Calculated properties

PBEsol run on InScN2 (R3m) finished: long-wavelength refractive index n∞ averaged over polarisation directions = 2.661